Calculated properties

- CrI₄Rb₂ (I4/mmm): r2SCAN+U+rVV10 μ_Cr 3.83 Bohr magnetons
- NaCd2PuO6 (R3): r2SCAN+U μ_Pu 1.30 Bohr magnetons
- Ag₆F₁₂Sc (R-3): r2SCAN meta-GGA μ_Ag 0.32 Bohr magnetons
- Al2AmSi2O8 (P-3c1): r2SCAN meta-GGA μ_Am 6.46 Bohr magnetons
- Rb3UPu2S6 (C2/m): r2SCAN+rVV10 μ_U 2.42 Bohr magnetons, μ_Pu 4.84 Bohr magnetons
- MnIF2 (C2/m): r2SCAN+U+rVV10 μ_Mn 4.27 Bohr magnetons, μ_F 0.08 Bohr magnetons
- K3Cu2NiBr9 (P-3m1): r2SCAN+U+rVV10 μ_Cu -0.41 Bohr magnetons, μ_Ni 1.50 Bohr magnetons
- Ca₃Sr (Pmm2): r2SCAN meta-GGA μ_Sr 0.03 Bohr magnetons
- HfSe₄V (C2/m): r2SCAN+rVV10 μ_V 1.39 Bohr magnetons
- HgMn₃O₇ (R-3): r2SCAN+U μ_Mn 2.60 Bohr magnetons
- SrCuNpS3 (Cmcm): r2SCAN meta-GGA μ_Np 3.64 Bohr magnetons
- CrH₂LiO₁₀P₂V (P1): r2SCAN+U μ_Cr 2.40 Bohr magnetons, μ_V 0.85 Bohr magnetons